Calculated properties

When an interstitial Ni atom in Ge4SeS3 (P-1, triclinic) (chemically ordered alloy, elemental reservoirs (Δμi = 0 for all species)) is calculated with rev-vdW-DF2 with HSE06 band edges (remark: a lower state may be missing; not checked against measurements), the formation energy with Fermi level in mid gap is 0.56 eV and the most stable charge with Fermi level in mid gap is 0.00 e.
We ran DD-PBE0 on interstitial H in amorphous In-Si oxide (In:Si = 5:1) (155-atom sample no. 1, Fermi level at the conduction band minimum, against ½H2) (remark: a learned potential made the glass; the activation energy is too high, to judge by measurements on In-Ga-Zn oxides) and found that its lowest formation energy plus long-range migration barrier (charge +1) is 0.34 eV.
When the reaction Hf(cyclo[C(CH2)CHCHCHCH])(MeCp)* → Hf(MeCp)* + cyclo[C(CH2)CHCHCHCH]* on Hf/N-terminated HfN(100) is calculated with harmonic transition-state theory on RPBE//rev-vdW-DF2 (remark: an adsorbate's ring lies on the surface, and has nearly left its metal; the barrier may be far too high, as the path may not begin at the reactant's lowest pose; DFT didn't follow the whole path), the log10 of the forward rate constant in s⁻¹ (200 °C) is -0.2, the log10 of the forward rate constant in s⁻¹ (300 °C) is 2.1 and the log10 of the forward rate constant in s⁻¹ (400 °C) is 3.7.
We ran HSE06 on r²SCAN+rVV10 geometries on polar orthorhombic (Pca21) HfO2 with La on 6.25% of the cation sites and compensating vacancies on 1.56% of the O sites ((111) film at 0% biaxial strain, one quasi-random Hf30La2O63 cell, lowest unconstrained path found for polarization reversal in 32 formula units) (remark: the saddle is unconfirmed) and found that its calculated band gap (at the transition state) is 5.75 eV.